First-principles data

We ran PET-OMat-S (machine-learned potential) on Cu6InBi (Pmm2) (+3.6% biaxial strain in the (001) plane) and found that its volume is 15.6 Å³ per atom.
When a two-dimensional structure of BiSbTe₃ is calculated with GGA-PBEsol, the lowest optical phonon at the zone centre (negative if imaginary) is 42.82 cm⁻¹.
When Hf₃La₄O₁₂ (R-3) is calculated with GGA-PBE, the formation energy is -3.52 eV per atom.
We ran GGA-PBE on Al₃As₅GaIn (R3m) and found that its electron effective mass is 0.05 electron masses.
We ran PET-OMAD-S (machine-learned potential) on Cd₅MgS₃Se₃ (P3m1) and found that its formation energy is -0.71 eV per atom.
When klockmannite CuSe (uniaxially strained by -1% along [0001]) is calculated with GGA-PBEsol, the density of states within about 0.4 eV of the Fermi level is 0.337 states/eV per atom, the energy relative to the unstrained cell is 0.878 meV/atom and the uniaxial stress, positive in tension is -1.336 GPa.
We ran GGA-PBEsol on In₆La (P4/nbm) (uniaxially strained by -1.5% along [100]) and found that its volume is 26.2 Å³ per atom.
When AuScCl4 (C2/m) (at 6 GPa) is calculated with PBE+D3(BJ), the lattice constant a is 10.97 Å, the lattice constant b is 3.623 Å, the lattice constant c is 6.373 Å, the density is 5.113 g/cm³, the mean distance to the nearest neighbour is 2.493 Å and the shortest distance from Cl to its first shell of neighbours is 2.465 Å.
When CNY₂ (R-3m) is calculated with GGA-PBE, the lowest optical phonon at the zone centre (negative if imaginary) is 138.7 cm⁻¹.
Measurements on unstrained GaN (hexagonal, P63mc) find an electronic permittivity of 5.35 (298 K). Measurements on unstrained GaN (wurtzite, P63mc) find a refractive index of 2.6 (at 360 nm, near band-gap wavelength). When wurtzite GaN (P63mc) (-1% biaxial strain in the (0001) plane) is calculated with GGA-PBE, the mean electronic relative permittivity is 5.703 and the long-wavelength refractive index (mean over directions) is 2.388.
When O₉Pb₃Ti₂Zr (P4/mmm) is calculated with GGA-PBE (remark: doubtful), the hole mass (harmonic mean over directions) is 1.669 m_e.
When As₅In₆Sb (P3m1) is calculated with GGA-PBEsol (remark: without LO-TO splitting), the highest zone-center phonon is 222 cm⁻¹.
When Co₃Ir (P-6m2) is calculated with WC, the density of states within about 0.2 eV of the Fermi level is 1.209 states/eV per atom, the mean Fermi velocity is 2.788 10⁵ m/s, the spin polarisation near the Fermi level is -13.09 % and the largest spin moment on one atom is 1.758 μB.
When Ge₅Se₄Te (C2/m) is calculated with LAK, the calculated band gap is 0.40 eV.
We ran MACE-MPA-0 (machine-learned potential) on Li2CoSnS4 (Fmm2) and found that its formation energy is -0.70 eV per atom.
When VN (P63mc) (on the lattice of AlN) is calculated with GGA-PBEsol, the lowest optical phonon at the zone centre (negative if imaginary) is 146.2 cm⁻¹.
We ran MACE-MPA-0 (machine-learned potential) on RuCoRh (P3m1) and found that its bulk modulus is 266 GPa.
When MgLa2TiO6 (P21/c) (+3% biaxial strain in the (001) plane, other dimensions held) is calculated with GGA-PBE, the energy relative to the unstrained cell is 20.88 meV/atom and the mean in-plane stress, positive in tension is 8.648 GPa.
When As₃GaIn₃Sb (Amm2) is calculated with r²SCAN+D3(BJ)-ATM, the volume is 28.4 Å³ per atom.
We ran r²SCAN+D3(BJ) on ScInN2 (Pmn21) (+0.8% uniaxial strain along [001]) and found that its hole mass (harmonic mean over directions) is 1.058 m_e, its energy relative to the unstrained cell is 0.227 meV/atom and its uniaxial stress, positive in tension is 0.618 GPa.
We ran GGA-PBE on L12 TiCo3 (Pm-3m) (-1% biaxial strain in the (110) plane) (remark: doubtful) and found that its magnetic moment is 0.62 μB per atom.
We ran MACE-MPA-0 (machine-learned potential) on Li4BaN2 (I41/amd) and found that its elastic constant C44 is 13.08 GPa, its Poisson's ratio (Hill average) is 0.293, its longitudinal speed of sound in a polycrystal is 4.925 km/s, its transverse speed of sound in a polycrystal is 2.664 km/s and its elastic Debye temperature is 357.5 K.
When NbO₄Y (Cmmm) (pressure: 12 GPa) is calculated with r²SCAN, the hole mass (harmonic mean over directions) is 2.086 m_e.
We ran GFN1-xTB (tight binding) on GeSi (Cc) and found that its volume is 23.1 Å³ per atom.